Simulation summary

Q: What does r2SCAN+rVV10 give for the etch step *Zr + *OH + HF(g) + H2O(g) → *Zr-F + H2O(g) + H2O(g) (HF turning OH into H2O, with H2O as the proton's relay) on hydroxylated m-ZrO2 (-111) surface, bridging OH density 4.5 nm⁻² (1.33 nm² supercell)?
A: The length of the new Zr-F bond in the product is 1.98 Å.